monoclinic Y4Ni3PdSi2 (Cm, #8) | LDA (remark: doubtful: it includes the strain energy of another functional's geometry) | mixing enthalpy with respect to Immm Y2Ni2Si and Immm Y2Pd2Si 4.363 meV per atom